At the HSE06 ΔSCF level, an O atom (bonded to 1 Si at 1.60 Å and 2 Hf at 2.24 to 2.27 Å; 3.6 Å from the defect's centre; at the interface) at interstitial H (charge +1; 3.3 Å into the amorphous SiO2 from the interface) in a stack of monoclinic HfO2(001) on amorphous SiO2 (remark: atoms' shifts narrowly missed their lab check; one small model of the interface) shows an O 1s binding energy shift with respect to the same atom without the defect of 0.84 eV.
According to HSE06 ΔSCF on r2SCAN geometries, Sc-site Al adjacent to an O vacancy defect (AlSc–VO) in cubic scandium oxide in Ia-3 (charge 0, on the Sc site with 6 O at 2.12 Å, atom: O with 1 Al at 1.97 Å and 3 Sc at 2.10 to 2.16 Å, 2.0 Å from the defect) (remark: such values missed their lab check) has a ΔBE(O 1s) vs. defect-free bulk of -0.08 eV.
According to r2SCAN ΔSCF, an O atom (neighbours Ga at 1.85 Å (which has 4 O), In at 2.09 Å (5 O), In at 2.14 Å (4 O); 2.57 Å from the defect) at an O vacancy (charge +2; the missing O was bonded to 3 In; nearest metals In at 2.2 Å, In at 2.4 Å, In at 2.7 Å, Ga at 2.8 Å and Zn at 3.3 Å) in a-In–Ga–Zn–O with cation ratio In:Ga:Zn = 2:3:1 (remark: not checked against measurements; a learned potential made the glass; without the cell's charged background, about 0.2 eV higher per unit of positive charge) has an EB(O 1s) − ⟨EB(O 1s, defect-free film)⟩ of 0.38 eV.
According to HSE06 ΔSCF on r2SCAN geometries, an O atom (of a hydroxyl; neighbours In at 2.21 Å (which has 6 O), In at 2.27 Å (5 O), In at 2.33 Å (5 O); H at 0.973 Å; 0.97 Å from the defect) at interstitial H (charge -1; as a hydroxyl; nearest metals In at 2.6 Å, In at 2.6 Å, In at 2.8 Å, In at 2.9 Å and In at 3.3 Å) in In-Ga-O in the amorphous phase (In:Ga at. ratio 2:1) (remark: a learned potential made the glass; metals trap two of the electrons, and in HSE06 such forms are almost never as stable as charge +1; without the cell's charged background, about 0.2 eV higher per unit of positive charge) has an EB(O 1s) − ⟨EB(O 1s, defect-free film)⟩ of 1.48 eV.